Relaxed structures from a DFT study of interstitial H near the interface of Al2O3 on Ge(001)

They can include metastable forms and reference structures, such as a clean host or a free molecule. Learned potentials proposed many of the starting structures, and made any amorphous part.

A periodic cell (Al52Ge96H5O90, charge -1), relaxed in r2SCAN:
243
Lattice="11.3521 0 0 0 11.3521 0 0.9681 0.4424 29.8057" pbc="T T T"
O 8.503 8.767 0.133
Ge 5.006 10.58 0.431
Ge 4.394 4.233 0.511
Ge 2.064 1.967 0.559
Ge 7.481 1.428 0.695
Ge 10.584 4.88 0.734
Ge 1.068 6.54 0.825
Ge 7.452 7.448 0.84
Ge 9.872 9.705 0.91
Ge 3.358 0.327 1.919
Ge 5.976 2.936 1.933
Ge 0.289 3.044 1.931
Ge 3.07 5.745 1.975
Ge 5.815 8.799 1.979
Ge 8.843 5.859 2.109
Ge 0.237 8.469 2.095
Ge 8.772 0.075 2.204
Ge 1.752 10.129 3.23
Ge 4.459 7.264 3.345
Ge 10.279 1.565 3.401
Ge 7.336 4.418 3.379
Ge 4.643 1.601 3.522
Ge 1.753 4.312 3.479
Ge 7.326 10.005 3.541
Ge 10.184 7.228 3.638
Ge 0.361 0.144 4.785
Ge 8.798 2.987 4.792
Ge 5.931 5.864 4.787
Ge 3.079 8.694 4.774
Ge 5.986 0.133 4.923
Ge 3.16 2.952 4.915
Ge 0.313 5.751 4.887
Ge 8.765 8.655 4.976
Ge 1.694 7.256 6.246
Ge 1.731 1.528 6.295
Ge 7.418 1.574 6.28
Ge 4.557 4.438 6.26
Ge 10.212 4.368 6.266
Ge 7.34 7.211 6.31
Ge 4.516 10.062 6.252
Ge 10.248 10.116 6.253
Ge 8.842 0.168 7.693
Ge 0.277 2.961 7.677
Ge 5.976 3.003 7.67
Ge 3.128 5.846 7.667
Ge 8.802 5.795 7.681
Ge 0.269 8.658 7.671
Ge 5.933 8.664 7.685
Ge 3.139 11.465 7.7
Ge 4.562 1.561 9.096
Ge 10.236 1.574 9.129
Ge 1.7 4.409 9.081
Ge 7.404 4.387 9.1
Ge 10.203 7.231 9.109
Ge 4.531 7.251 9.097
Ge 1.694 10.066 9.081
Ge 7.387 10.086 9.084
Ge 6.012 0.176 10.529
Ge 3.09 2.951 10.496
Ge 8.802 2.978 10.534
Ge 5.984 5.835 10.46
Ge 11.645 5.821 10.532
Ge 3.09 8.651 10.488
Ge 8.781 8.66 10.522
Ge 11.672 11.504 10.499
Ge 4.553 4.405 11.809
Ge 4.51 10.091 11.843
Ge 10.252 4.355 11.948
Ge 7.346 7.226 11.944
Ge 10.224 10.124 11.876
Ge 1.689 1.542 11.992
Ge 7.434 1.576 12.009
Ge 1.694 7.279 11.961
Ge 3.169 5.789 13.245
Ge 5.92 3.052 13.295
Ge 8.83 5.8 13.313
Ge 5.854 8.679 13.279
Ge 11.624 8.777 13.335
Ge 3.149 11.447 13.358
Ge 8.955 11.536 13.405
Ge 11.555 2.875 13.456
Ge 1.797 4.336 14.639
Ge 7.339 10.111 14.558
Ge 4.644 1.498 14.716
Ge 7.421 4.364 14.746
Ge 4.451 7.235 14.742
Ge 10.193 7.326 14.677
Ge 1.638 10.194 14.872
Ge 10.106 1.661 15.152
Ge 11.764 5.913 15.839
Ge 6.439 0.49 15.971
Ge 6.24 6.093 15.979
Ge 8.531 8.601 15.982
Ge 3.097 2.795 16.091
Ge 2.761 8.409 16.134
Ge 7.852 2.527 16.345
Ge 0.578 0.452 16.54
O 7.455 7.264 16.636
O 1.475 7.124 16.812
H 11.053 5.215 17.006
O 1.763 1.927 17.074
O 6.318 3.122 17.344
O 9.027 9.58 17.305
O 3.611 9.145 17.43
H 5.965 11.577 17.396
O 3.572 3.569 17.623
O 5.779 5.86 17.71
O 8.677 2.427 17.986
O 11.845 10.845 17.958
O 6.454 9.152 18.208
Al 5.244 4.229 18.387
Al 1.844 3.243 18.547
Al 1.055 6.803 18.598
Al 6.568 7.355 18.575
Al 4.757 9.183 18.708
O 11.402 3.286 18.82
O 1.794 5.179 18.804
Al 8.355 9.359 18.937
Al 7.053 2.38 18.972
O 5.833 1.182 19.159
O 10.786 6.266 19.29
O 1.389 8.332 19.255
Al 9.901 2.383 19.385
O 8.133 7.566 19.368
Al 11.755 9.768 19.371
O 5.037 7.676 19.591
O 6.597 3.924 19.689
O 10.101 9.105 19.66
O 4.375 4.759 19.824
O 4.437 10.388 19.948
Al 11.194 4.661 20.017
O 7.757 10.615 20.057
O 10.466 0.96 20.209
O 2.438 3.027 20.218
O 8.139 1.866 20.306
Al 9.796 7.452 20.301
Al 6.057 11.255 20.252
Al 2.734 4.94 20.367
O 9.751 3.817 20.611
O 1.327 10.674 20.7
Al 5.649 4.394 21.123
Al 3.054 10.458 21.103
O 3.018 6.55 21.172
Al 8.821 11.566 21.224
O 1.057 5.019 21.264
Al 4.572 7.504 21.315
H 10.147 10.597 21.506
Al 11.446 0.366 21.621
Al 8.475 3.056 21.572
O 5.716 6.094 21.665
O 11.174 7.411 21.698
Al 2.589 2.327 21.85
O 8.788 7.022 21.815
Al 1.416 6.661 21.924
O 3.369 0.64 22.035
O 4.589 3.294 22.045
O 3.482 8.986 22.041
O 6.127 11.454 22.009
O 6.168 8.473 22.142
O 0.877 1.841 22.332
O 7.316 4.14 22.317
Al 7.091 6.978 22.29
O 8.994 1.597 22.496
O 8.347 10.32 22.772
Al 4.819 0.563 23.082
Al 10.064 7.125 23.053
Al 6.668 9.866 23.137
O 11.319 10.908 23.293
O 2.543 3.221 23.457
O 1.672 6.75 23.601
Al 4.276 3.43 23.768
Al 3.805 9.029 23.8
O 7.395 6.404 23.95
Al 9.73 10.243 23.889
O 5.048 10.354 23.938
Al 0.873 2.638 24.044
Al 7.124 4.529 24.065
Al 8.913 1.768 24.218
O 10.38 5.778 24.222
O 10.028 8.468 24.191
O 4.795 1.81 24.32
O 10.307 2.865 24.428
O 4.405 7.552 24.41
O 7.417 2.68 24.535
O 5.308 4.728 24.507
Al 12.122 5.914 24.73
O 2.584 9.993 24.709
Al 1.052 10.899 24.653
O 7.067 9.056 24.878
O 9.081 11.542 25.012
O 1.338 1.233 25.116
O 0.875 4.226 25.189
Al 9.946 4.372 25.378
Al 4.907 6.286 25.438
Al 7.632 7.43 25.379
O 8.163 4.655 25.64
O 11.293 10.009 25.708
Al 5.185 1.449 26.049
Al 10.735 8.256 25.964
O 12.021 6.958 26.163
O 6.591 11.705 26.176
Al 7.335 3.173 26.292
Al 6.415 9.952 26.294
O 9.046 7.621 26.408
Al 3.257 10.136 26.407
O 3.74 0.568 26.502
O 6.345 6.817 26.487
O 2.767 3.085 26.697
O 3.771 5.857 26.736
Al 8.425 11.646 26.728
Al 2.134 1.428 26.799
O 5.692 2.951 26.804
O 8.518 2.106 26.961
Al 0.91 3.822 26.966
O 10.447 4.025 27.046
O 2.766 8.494 27.007
O 4.887 9.59 27.032
Al 2.144 6.822 27.282
O 7.917 9.943 27.345
O 1.722 10.962 27.295
O 11.952 2.161 27.549
Al 11.284 10.52 27.494
Al 3.446 4.346 27.642
O 10.005 11.706 27.616
O 10.705 8.849 27.729
Al 10.15 2.244 27.787
O 1.762 5.078 27.889
Al 8.971 8.636 27.94
Al 6.399 6.791 28.29
Al 3.899 8.596 28.465
O 6.26 5.166 28.919
O 8.006 7.44 28.916
H 5.529 10.551 28.878
O 2.566 7.294 28.997
Al 2.157 11.018 29.048
O 2.63 1.34 29.05
O 5.261 7.756 29.101
H 10.964 5.04 29.172
O 3.953 3.774 29.396
O 11.789 10.766 29.356
O 9.628 2.591 29.46
O 3.308 9.884 29.52
O 7.313 0.749 29.697

A periodic cell (Al52Ge96H5O90, charge -1), relaxed in r2SCAN:
243
Lattice="11.3521 0 0 0 11.3521 0 0.9681 0.4424 29.8057" pbc="T T T"
O 8.518 8.76 0.16
Ge 4.399 4.235 0.525
Ge 5 10.589 0.46
Ge 2.077 1.998 0.58
Ge 7.489 1.434 0.68
Ge 10.585 4.898 0.743
Ge 1.073 6.555 0.822
Ge 7.449 7.466 0.907
Ge 9.898 9.719 0.905
Ge 3.363 0.351 1.943
Ge 5.992 2.942 1.939
Ge 0.298 3.069 1.947
Ge 3.08 5.764 1.971
Ge 5.819 8.831 2.024
Ge 8.855 5.872 2.137
Ge 0.253 8.482 2.1
Ge 8.791 0.092 2.194
Ge 1.762 10.142 3.242
Ge 10.29 1.579 3.407
Ge 7.345 4.425 3.393
Ge 4.463 7.275 3.361
Ge 4.662 1.616 3.537
Ge 1.766 4.337 3.488
Ge 7.347 10.038 3.556
Ge 10.201 7.247 3.65
Ge 0.369 0.158 4.794
Ge 8.809 2.997 4.803
Ge 5.939 5.875 4.798
Ge 3.086 8.707 4.788
Ge 6.003 0.153 4.941
Ge 3.173 2.97 4.92
Ge 0.327 5.769 4.899
Ge 8.779 8.674 4.985
Ge 1.744 1.543 6.298
Ge 7.431 1.591 6.297
Ge 10.225 4.381 6.272
Ge 4.566 4.452 6.272
Ge 7.351 7.226 6.314
Ge 1.705 7.27 6.261
Ge 4.53 10.074 6.258
Ge 10.259 10.132 6.266
Ge 3.153 0.127 7.702
Ge 8.853 0.183 7.707
Ge 0.291 2.974 7.682
Ge 5.985 3.017 7.681
Ge 8.814 5.808 7.684
Ge 3.139 5.859 7.678
Ge 0.279 8.672 7.681
Ge 5.944 8.677 7.691
Ge 4.572 1.572 9.105
Ge 10.251 1.588 9.136
Ge 1.712 4.419 9.09
Ge 7.417 4.4 9.105
Ge 10.213 7.243 9.116
Ge 4.543 7.264 9.104
Ge 1.712 10.076 9.083
Ge 7.395 10.099 9.092
Ge 6.02 0.187 10.538
Ge 11.689 0.159 10.495
Ge 3.101 2.96 10.506
Ge 8.816 2.992 10.54
Ge 5.996 5.847 10.462
Ge 11.658 5.834 10.537
Ge 3.103 8.663 10.496
Ge 8.787 8.669 10.525
Ge 4.568 4.417 11.811
Ge 7.354 7.236 11.946
Ge 4.518 10.102 11.856
Ge 10.241 10.131 11.868
Ge 1.697 1.543 11.995
Ge 7.447 1.587 12.012
Ge 10.259 4.377 11.953
Ge 1.706 7.29 11.969
Ge 3.184 5.798 13.249
Ge 5.942 3.072 13.296
Ge 8.836 5.821 13.32
Ge 5.865 8.684 13.285
Ge 11.624 8.782 13.339
Ge 11.562 2.884 13.446
Ge 3.154 11.453 13.373
Ge 8.971 11.535 13.394
Ge 1.807 4.332 14.626
Ge 7.366 10.108 14.552
Ge 4.662 1.512 14.702
Ge 10.194 7.344 14.698
Ge 7.461 4.36 14.755
Ge 4.476 7.23 14.753
Ge 1.647 10.174 14.885
Ge 10.138 1.643 15.139
Ge 11.752 5.885 15.822
Ge 6.474 0.507 15.927
Ge 6.274 6.091 15.985
Ge 8.537 8.625 16.031
Ge 3.116 2.804 16.078
Ge 2.74 8.361 16.133
Ge 7.937 2.505 16.341
Ge 0.586 0.448 16.541
O 7.493 7.255 16.658
O 1.471 7.066 16.812
H 11.027 5.172 16.974
O 1.779 1.921 17.059
O 6.417 3.227 17.305
H 5.972 11.507 17.31
O 9.007 9.606 17.365
O 3.514 9.121 17.458
O 3.595 3.57 17.605
O 5.764 5.892 17.707
O 8.712 2.337 18.017
O 11.766 10.948 18.02
O 6.376 9.147 18.136
Al 5.249 4.246 18.359
Al 1.826 3.162 18.551
Al 0.996 6.767 18.598
Al 6.567 7.387 18.558
Al 4.706 9.149 18.685
O 1.711 5.106 18.79
Al 7.067 2.434 18.918
O 11.399 3.103 18.922
O 5.781 1.281 18.958
Al 8.36 9.406 19.015
O 1.292 8.333 19.186
O 10.746 6.206 19.302
O 8.107 7.616 19.392
Al 11.703 9.787 19.378
Al 9.883 2.194 19.518
O 5.034 7.684 19.606
O 6.585 3.945 19.689
O 10.068 9.139 19.747
O 4.354 4.753 19.791
O 4.373 10.418 19.878
Al 11.184 4.582 20.023
O 7.583 10.643 20.045
Al 5.905 11.355 20.048
O 2.484 2.981 20.192
O 8.073 1.9 20.316
Al 2.711 4.902 20.323
Al 9.787 7.429 20.331
O 10.34 0.73 20.426
O 9.764 3.729 20.655
O 1.326 10.675 20.705
Al 5.595 4.374 21.105
O 2.974 6.526 21.114
Al 3.049 10.462 21.094
O 1.072 4.918 21.266
Al 4.54 7.459 21.302
Al 8.052 0.379 21.471
Al 11.554 0.442 21.631
Al 8.422 3.115 21.589
O 6.172 0.567 21.722
O 5.641 6.051 21.68
O 11.21 7.312 21.675
O 8.784 6.851 21.792
Al 2.675 2.371 21.86
Al 1.409 6.553 21.945
O 3.407 0.642 22.003
O 4.517 3.291 22.045
O 3.491 8.967 21.99
O 6.208 8.368 22.175
O 0.936 1.887 22.318
O 7.249 4.18 22.326
Al 7.094 6.837 22.274
H 9.796 9.057 22.273
O 8.802 1.65 22.545
O 8.064 10.48 22.82
Al 4.933 0.646 22.957
Al 10.031 7.342 23.008
O 11.24 10.904 23.172
Al 6.655 9.576 23.351
O 2.554 3.222 23.505
O 1.749 6.704 23.605
Al 9.645 10.093 23.641
Al 3.795 9.065 23.746
O 5.107 10.383 23.717
Al 4.275 3.439 23.805
Al 0.873 2.67 24.039
O 7.365 6.387 23.98
Al 7.109 4.526 24.097
O 10.373 5.854 24.201
O 4.861 1.814 24.275
Al 8.914 1.755 24.271
O 10.308 2.876 24.385
O 4.435 7.638 24.44
O 9.913 8.442 24.416
O 5.29 4.744 24.527
O 7.417 2.709 24.555
O 2.602 10.045 24.644
Al 0.997 10.888 24.578
Al 12.095 5.955 24.714
O 9.148 11.465 24.936
O 7.064 8.956 24.995
O 1.302 1.218 25.069
O 0.84 4.256 25.174
Al 9.976 4.409 25.337
Al 4.909 6.328 25.445
Al 7.714 7.312 25.465
O 8.181 4.681 25.657
O 11.427 9.953 25.731
Al 5.248 1.418 26.004
Al 10.732 8.247 26.046
O 6.635 11.64 26.128
O 12.028 6.958 26.176
Al 7.376 3.178 26.308
O 3.763 0.584 26.426
Al 6.453 9.911 26.406
Al 3.246 10.153 26.379
O 6.348 6.785 26.526
O 9.058 7.533 26.573
Al 8.504 11.583 26.647
Al 2.153 1.438 26.729
O 2.781 3.105 26.654
O 3.762 5.876 26.731
O 8.583 2.056 26.841
O 5.745 2.898 26.812
Al 0.904 3.838 26.95
O 10.445 4.014 27.02
O 2.764 8.513 26.99
O 4.877 9.614 27.049
Al 2.147 6.833 27.273
O 1.778 10.999 27.308
O 7.964 9.933 27.392
O 11.982 2.167 27.515
Al 11.349 10.516 27.476
Al 3.431 4.359 27.636
O 10.059 11.691 27.57
Al 10.177 2.224 27.738
O 10.726 8.873 27.771
O 1.76 5.079 27.891
Al 9.001 8.625 28.034
Al 6.401 6.789 28.327
Al 3.884 8.615 28.463
O 6.282 5.162 28.945
H 5.532 10.546 28.91
O 2.542 7.32 28.987
O 7.981 7.456 28.999
O 2.659 1.372 29.077
O 5.236 7.755 29.096
Al 2.186 11.056 29.06
H 10.958 5.044 29.185
O 9.599 2.577 29.395
O 3.955 3.798 29.396
O 11.816 10.79 29.357
O 3.312 9.897 29.537
O 7.305 0.752 29.718

A periodic cell (Al52Ge96H5O90, charge -1), relaxed in r2SCAN:
243
Lattice="11.3521 0 0 0 11.3521 0 0.9681 0.4424 29.8057" pbc="T T T"
O 8.568 8.741 0.088
Ge 2.101 1.97 0.521
Ge 4.422 4.219 0.488
Ge 5.044 10.58 0.45
Ge 7.529 1.416 0.708
Ge 10.616 4.868 0.721
Ge 1.096 6.531 0.799
Ge 7.491 7.449 0.817
Ge 9.919 9.71 0.867
Ge 3.38 0.328 1.909
Ge 6.008 2.928 1.922
Ge 0.324 3.029 1.91
Ge 3.101 5.735 1.947
Ge 5.86 8.791 1.979
Ge 8.871 5.85 2.091
Ge 0.277 8.467 2.064
Ge 8.81 0.047 2.205
Ge 1.786 10.116 3.22
Ge 4.494 7.245 3.329
Ge 10.32 1.546 3.387
Ge 7.369 4.406 3.369
Ge 4.672 1.591 3.513
Ge 1.785 4.301 3.459
Ge 7.364 9.985 3.546
Ge 10.217 7.226 3.612
Ge 0.393 0.125 4.78
Ge 8.833 2.965 4.777
Ge 5.959 5.845 4.781
Ge 3.113 8.674 4.761
Ge 6.016 0.118 4.914
Ge 3.186 2.94 4.906
Ge 0.34 5.737 4.866
Ge 8.798 8.63 4.976
Ge 1.726 7.232 6.234
Ge 4.55 10.038 6.244
Ge 1.764 1.508 6.29
Ge 7.452 1.554 6.272
Ge 10.247 4.345 6.254
Ge 4.583 4.419 6.257
Ge 7.37 7.184 6.309
Ge 10.279 10.094 6.251
Ge 8.867 0.14 7.694
Ge 0.308 2.935 7.677
Ge 6.002 2.977 7.66
Ge 3.153 5.822 7.669
Ge 8.828 5.756 7.674
Ge 0.3 8.63 7.662
Ge 5.96 8.637 7.685
Ge 3.173 11.439 7.694
Ge 4.599 1.53 9.094
Ge 10.265 1.543 9.13
Ge 1.735 4.374 9.09
Ge 7.424 4.353 9.099
Ge 4.56 7.222 9.103
Ge 10.232 7.194 9.094
Ge 1.729 10.032 9.072
Ge 7.41 10.056 9.091
Ge 3.139 2.918 10.507
Ge 8.807 2.93 10.533
Ge 6.008 5.798 10.47
Ge 11.663 5.784 10.529
Ge 3.119 8.625 10.493
Ge 8.799 8.602 10.511
Ge 0.353 11.461 10.492
Ge 6.033 11.496 10.541
Ge 4.611 4.352 11.846
Ge 10.252 10.061 11.848
Ge 10.229 4.339 11.932
Ge 4.526 10.066 11.864
Ge 1.737 1.49 11.986
Ge 7.447 1.54 12.037
Ge 1.717 7.242 11.953
Ge 7.37 7.184 11.962
Ge 3.196 5.75 13.231
Ge 5.897 8.664 13.286
Ge 11.623 8.714 13.328
Ge 11.575 2.852 13.375
Ge 5.959 2.998 13.383
Ge 8.802 5.724 13.361
Ge 3.205 11.436 13.411
Ge 8.93 11.407 13.376
Ge 1.778 4.296 14.583
Ge 7.287 10.125 14.65
Ge 4.524 7.168 14.716
Ge 10.186 7.279 14.683
Ge 4.758 1.395 14.837
Ge 7.515 4.212 14.883
Ge 1.691 10.082 14.856
Ge 10.286 1.435 15.001
Ge 11.761 5.852 15.828
Ge 3.03 2.715 16.002
Ge 6.315 6.03 15.96
Ge 8.537 8.573 16.006
Ge 2.791 8.297 16.114
Ge 8.282 2.209 16.186
Ge 6.461 0.366 16.351
Ge 0.642 0.322 16.532
O 7.495 7.205 16.68
O 1.498 7.028 16.816
H 11.065 5.133 16.995
O 1.74 1.834 17.051
O 3.485 9.163 17.433
O 9.079 9.5 17.361
O 6.127 3.31 17.532
O 3.394 3.601 17.529
O 5.629 5.963 17.643
O 8.741 2.505 17.929
O 6.375 9.158 18.106
O 11.68 10.932 18.054
Al 4.935 4.374 18.177
H 5.068 1.382 18.507
Al 1.796 3.177 18.55
Al 6.54 7.391 18.526
Al 1.017 6.731 18.603
Al 4.7 9.169 18.642
O 1.763 5.106 18.817
Al 7.095 2.641 18.852
O 11.404 3.067 18.97
Al 8.404 9.35 18.993
O 5.786 1.343 19.142
O 1.29 8.299 19.208
O 10.762 6.168 19.304
O 8.092 7.59 19.368
Al 11.699 9.742 19.392
Al 9.852 2.197 19.532
O 4.987 7.691 19.542
O 4.457 4.711 19.796
O 10.066 9.096 19.826
O 4.414 10.467 19.836
O 7.661 10.603 20.005
O 8.111 1.799 20.118
O 6.935 3.913 20.075
Al 11.151 4.552 20.072
Al 6.016 11.251 20.144
O 2.516 2.98 20.173
Al 9.762 7.345 20.313
Al 2.766 4.889 20.356
O 10.232 0.682 20.54
O 9.712 3.708 20.635
O 1.343 10.711 20.664
O 2.993 6.53 21.109
Al 3.078 10.508 21.074
Al 5.668 4.453 21.202
Al 8.366 0.397 21.346
O 1.068 4.933 21.267
Al 4.567 7.517 21.275
Al 8.146 3.227 21.363
Al 11.584 0.447 21.619
O 6.287 0.522 21.747
O 5.698 6.15 21.685
O 8.785 6.686 21.721
O 11.144 7.347 21.725
Al 2.7 2.396 21.864
Al 1.395 6.588 21.925
O 3.47 0.676 21.985
O 4.451 3.397 22.038
O 6.065 8.509 22.008
O 3.453 9.021 21.968
O 0.943 1.898 22.286
Al 7.117 7.042 22.345
O 8.656 1.815 22.448
O 7.136 4.147 22.481
O 8.424 10.471 22.703
Al 5.021 0.649 22.953
Al 9.946 7.112 23.038
H 8.041 8.269 23.136
O 11.274 10.905 23.136
Al 6.89 9.546 23.225
O 2.523 3.225 23.509
O 1.735 6.642 23.585
Al 3.926 9.134 23.693
O 5.248 10.4 23.69
Al 4.237 3.473 23.807
Al 9.756 10.29 23.935
Al 0.846 2.686 24.032
O 7.28 6.354 24.029
O 4.854 1.845 24.248
Al 8.812 1.862 24.158
Al 7.05 4.536 24.186
O 10.107 8.502 24.153
O 10.334 5.814 24.254
O 10.265 2.881 24.398
O 4.459 7.672 24.4
Al 1.076 10.912 24.523
O 5.225 4.756 24.569
O 2.653 10.057 24.61
O 7.357 2.711 24.696
Al 12.089 5.929 24.715
O 1.3 1.232 25.039
O 7.055 9.095 25.018
O 9.045 11.626 24.974
O 12.168 4.239 25.178
Al 9.928 4.381 25.393
Al 4.902 6.365 25.417
Al 7.623 7.427 25.4
O 11.283 10.085 25.592
O 8.154 4.686 25.74
Al 10.749 8.28 25.913
Al 5.196 1.497 25.999
O 12.031 6.983 26.139
O 6.586 0.397 26.217
O 3.745 0.593 26.4
Al 7.311 3.228 26.43
O 9.06 7.667 26.389
Al 6.432 10.008 26.412
Al 3.262 10.15 26.354
O 6.328 6.855 26.512
O 2.774 3.1 26.602
Al 2.142 1.441 26.71
O 3.776 5.894 26.71
Al 8.424 11.72 26.728
O 5.618 3.003 26.842
Al 0.927 3.833 26.95
O 2.775 8.511 26.96
O 8.469 2.147 27.114
O 10.457 4.019 27.058
O 4.872 9.642 27.057
O 1.743 10.978 27.236
Al 2.166 6.825 27.251
O 7.953 10.014 27.397
Al 11.307 10.58 27.415
O 11.986 2.166 27.512
O 10.038 11.76 27.538
Al 3.514 4.327 27.561
O 10.736 8.919 27.646
Al 10.176 2.268 27.801
O 1.807 5.07 27.858
Al 9.009 8.678 27.93
Al 6.4 6.819 28.3
Al 3.886 8.622 28.447
O 6.305 5.185 28.916
O 8.017 7.476 28.892
H 5.544 10.551 28.907
O 2.675 1.356 29.004
O 2.546 7.327 28.964
Al 2.166 11.047 29.001
O 5.244 7.775 29.098
H 11.001 5.037 29.155
O 11.795 10.81 29.304
O 3.989 3.773 29.357
O 9.728 2.556 29.51
O 3.291 9.903 29.506
O 7.354 0.741 29.71
